Computed values

## gaseous Pd(CO), name: carbonylpalladium
PBE0-D3(BJ)//ωB97X-D3(BJ) results
remark: not checked against measurements
vertical ionization energy: 8.58 eV
adiabatic ionization energy: 8.52 eV
vertical electron affinity: 0.48 eV
adiabatic electron affinity: 0.52 eV
anion vertical detachment energy: 0.52 eV

## Si dangling bond (backed by three Si) near the interface of HfO2/nitrided SiO2 on Si(001), 1.1 Å into the Si from interface 1, the upper (001) face of Si against SiO2, Fermi level at the VBM of Si, against H2 molecules
r2SCAN results
remark: one site in one model; not checked against measurements
formation energy from the H-passivated site (charge +1): 0.57 eV
formation energy from the H-passivated site (charge 0): 0.68 eV
formation energy from the H-passivated site (charge -1): 1.15 eV

## free-standing (-101) slab of monoclinic (P21/c) ZrO₂ with 8 cation layers, with 3 H2O taken up on each face per 35 Å² cell
LDA on r2SCAN+rVV10 geometries results
remark: not checked against measurements
energy relative to the bulk monoclinic (P21/c) phase and free H2O at 0 K: -184.0 meV per cation

## α-cristobalite SiO2(101) with 4.9 single silanols per nm², C atom (in C7H15N2, which has no bond to the surface; bonded to N and 2 C; one of 2 alike) of reacted N,N'-dimethyl-2,4-pentanediimine (enamine) (turned into C7H15N2 (with H from the slab, with no bond to the surface)), coverage 0.61 per nm²
r2SCAN ΔSCF on r2SCAN+rVV10 geometries results
remark: its lab check passed, but had no case like this; other products may be lower
core-level C 1s binding energy (from the vacuum level of the adsorbate-free surface, calibrated to one measured line): 292.31 eV

## a-InGaZnO₄ (low density, 5.53 g/cc), Ga atom (with a share of the trapped electrons; neighbours O at 1.81, 1.83 and 1.97 Å; nearest metal Ga at 2.46 Å; 2.46 Å from the defect) at interstitial H (charge -1; as a hydroxyl; nearest metals Zn at 2.4 Å, Ga at 2.5 Å, In at 2.5 Å, In at 2.8 Å and Ga at 3.2 Å)
r2SCAN results
remark: such values missed their lab check; a learned potential made the glass; metals trap two of the electrons, and in HSE06 such forms are almost never as stable as charge +1; includes a lasting rearrangement of the glass
quadrupole coupling C_Q of ⁷¹Ga: 17.9 MHz
field-gradient asymmetry η: 0.40

## *Al(C₂H₅)(CH₃) → *Al(CH₃) + *C₂H₅ on the Al-terminated (110) facet of Al₃Ti
RPBE//rev-vdW-DF2 results
remark: this method puts whole depositions too far uphill
reaction energy (each species adsorbed separately): -0.07 eV

## a-Ga-Zn-O (cation ratio Ga:Zn = 1:5), O atom (of those within 4 Å) whose 1s level changes most at interstitial H (charge -1)
LAK ΔSCF on r2SCAN geometries results
remark: not checked against measurements; a learned potential made the glass; some sites include a lasting rearrangement of the glass; most sites probably have a lower form
scatter (1σ) of the core-level O 1s binding-energy shift (over 8 sites): 0.56 eV

## gas-phase dissociation SnMe3(tBu) → SnMe3 + tBu
ωB97M-V//ωB97X-D3(BJ) results
remark: not checked against measurements
bond dissociation energy at 0 K: 2.59 eV

## a single Rh adatom on Rh(111) with In in a quarter of its top layer
RPBE results
remark: not checked against measurements; the added element's arrangement is assumed
hopping diffusion barrier in the easiest direction: 0.574 eV

## hydrogen interstitial defect in amorphous In-Ga-Zn oxide of metal composition In:Ga:Zn = 3:2:1, mean over sites
DD-PBE0 + transition-state theory with r2SCAN prefactors results
remark: a learned potential made the glass; not checked against measurements
log10 of the lowest-barrier hop's rate per second (charge +1, the proton moves to another O, at 100 °C): 5.1
log10 of the lowest-barrier hop's rate per second (charge +1, the proton moves to another O, at 250 °C): 7.2
log10 of the lowest-barrier hop's rate per second (charge +1, the proton moves to another O, at 400 °C): 8.4

## bare Cu(111) surface, ordered monolayer of the phosphonic acid C10H6F17O3P (R-PO(OH)2 → RPO3H* + ½ H2, R = 1H,1H,2H,2H-perfluorodecyl), 3.04 molecules per nm², 1 per cell
rev-vdW-DF2 results
remark: this kind of calculation missed its lab check; such tilts were far too large
tilt of the tails from the surface normal: 39 degrees

## dissociation of adsorbed NH₃ into adsorbed NH₂ and an adsorbed H atom on Si-terminated MnP-type RhSi(011) (axes b < a < c)
harmonic transition-state theory on optB88-vdW//rev-vdW-DF2 results
remark: the same calculation in rev-vdW-DF2 missed its lab check on barriers
log10 of the forward rate constant in s⁻¹ (200 °C): 5.3
log10 of the forward rate constant in s⁻¹ (300 °C): 6.6
log10 of the forward rate constant in s⁻¹ (400 °C): 7.4
log10 of the backward rate constant in s⁻¹ (300 °C, per site at unit coverages): 4.3
log10 of the reaction probability per collision from the gas (300 °C): -0.2

## N-bound WF₅ fragment from the reaction of WF₆ with surface N-H (byproduct HF) on amorphous Si₃N₄ having 4.3 NH₂ and 4.3 NH per nm², reaction WF5* + H2 → WHF4* + HF, 1.16 nm² cell
r2SCAN+rVV10 results
remark: one patch of a glass that a learned potential made; the precursor's own reaction is doubtful; the slab has a lower form
Bader charge of the reacting N atom at the transition state: -1.45 e
Bader charge of the reacting W atom at the transition state: 3.25 e
Bader charge of the reacting F atom at the transition state: -0.65 e

## Al₂O₃ (amorphous, 7.2 surface F per nm²), C atom (bonded to 3 H and Si; one of 3 alike) of intact adsorbed SiMe3(NMe2), coverage 0.90 per nm²
r2SCAN ΔSCF on r2SCAN+rVV10 geometries results
remark: not checked against measurements; one small patch, and a learned potential made the glass; the surface is metastable, as it has a lower form; a bond of the surface opens
core-level C 1s binding-energy shift (relative to C bonded to 3 H and Si in gaseous SiMe3(NMe2)): 0.97 eV
initial-state part of the C 1s shift (relative to C bonded to 3 H and Si in gaseous SiMe3(NMe2)): 1.77 eV
final-state (screening) part of the C 1s shift (relative to C bonded to 3 H and Si in gaseous SiMe3(NMe2)): -0.80 eV

## the reaction CCO* → C2* + O* on Ru(10-15)
harmonic transition-state theory on RPBE//rev-vdW-DF2 results
log10 of the forward rate constant in s⁻¹ (200 °C): 1.1
log10 of the forward rate constant in s⁻¹ (300 °C): 3.2
log10 of the forward rate constant in s⁻¹ (400 °C): 4.7
log10 of the backward rate constant in s⁻¹ (300 °C, per site at unit coverages): -4.7

## reaction chd* → cyclo[CH2CHCHCHCHCH]* + H* on Al-terminated γ-TiAl(110), chd: 1,3-cyclohexadiene
optB88-vdW//rev-vdW-DF2 results
remark: not checked against measurements
reaction energy (each species adsorbed separately): -0.31 eV